Sn7Ge4Si (space group P3m1), neutral Ge vacancy (VGe) (site 2 of 4), 36-atom cell, from the pure elements
functional: DFT (PBEsol)
defect formation enthalpy ΔHf: 1.60 eV

TaPt6Al (space group P4/mmm), neutral Al vacancy (VAl), 32-atom cell, from the pure elements
functional: MS-PBEl
remark: doubtful: it includes the strain energy of another functional's geometry
defect formation enthalpy ΔHf: 3.02 eV

Fe2CoNi5 (space group Pbam), neutral Ni-on-Co antisite, 32-atom cell, from the pure elements
functional: r2SCAN meta-GGA
defect formation enthalpy ΔHf: -0.09 eV

Rb2MoBr5I (space group I4mm), neutral antisite I on the Br sublattice (IBr) (5-fold site), 36-atom cell, from the pure elements
functional: DFT (PBEsol)
defect formation enthalpy ΔHf: 0.46 eV

Y8P3S4 (space group C2/m), neutral P vacancy (VP) (site 1 of 2), 30-atom cell, from the pure elements
functional: r2SCAN meta-GGA
defect formation enthalpy ΔHf: 4.24 eV

LaMn2Rh3 (space group P6/mmm), neutral antisite La on the Mn sublattice (LaMn), 36-atom cell, from the pure elements
functional: DFT (PBEsol)
defect formation enthalpy ΔHf: 0.34 eV

ordered Ga0.375Al0.625As (space group Pm), neutral antisite As on the Ga sublattice (AsGa) (site 2 of 3), 64-atom cell, from the pure elements
functional: HSE06 hybrid DFT
remark: doubtful: it includes the strain energy of another functional's geometry
defect formation enthalpy ΔHf: 2.47 eV

Ba2Cu4GeSb3 (space group P-4m2), neutral Cu vacancy (site 1 of 3), 30-atom cell, from the pure elements
functional: PET-OMat-S (machine-learned potential)
defect formation enthalpy ΔHf: 0.30 eV

MgPd5Te (space group P4/mmm), neutral Mg vacancy (VMg), 28-atom cell, from the pure elements
functional: mBEEF
remark: doubtful: it includes the strain energy of another functional's geometry
defect formation enthalpy ΔHf: 3.60 eV

Ga6PAs3Sb2 (space group C222), neutral Sb vacancy (VSb), 24-atom cell, from the pure elements
functional: TM
remark: doubtful: it includes the strain energy of another functional's geometry
defect formation enthalpy ΔHf: 2.79 eV

MgY3Co8 (space group R3m), neutral Y vacancy (VY) (next to 12 Co, 3 Mg and 1 Y), 36-atom cell, from the pure elements
functional: MACE-MPA-0 (machine-learned potential)
defect formation enthalpy ΔHf: 2.30 eV

PdSe6Cl2 (space group P2_1/c), neutral antisite Cl on the Pd sublattice (ClPd), 36-atom cell, from the pure elements
functional: rVV10
defect formation enthalpy ΔHf: 1.50 eV